First-principles data

Crystal & Space group & Case & Theory & Remark & Voronoi spin population of the atom [electrons] & s-projected spin magnetization within the atom's PAW sphere [electrons] & Integrated p spin density inside the atomic PAW sphere [electrons] & d contribution to the site's PAW-sphere spin magnetisation [electrons] \\
\hline
diamond cubic Si & Fd-3m & Ag on Si's site, charge 0, spin 1/2, about Cs symmetry, nucleus: Si with 4 Si at 2.35 to 2.37 Å, 2.35 Å from the atom with the most spin, mean of 2 alike & HSE06 hybrid DFT & not the lowest state that a search found; not HSE06's ground state; may be spin-contaminated; sensitive to the k-mesh & -0.015 & -0.002 & -0.009 & 0.001 \\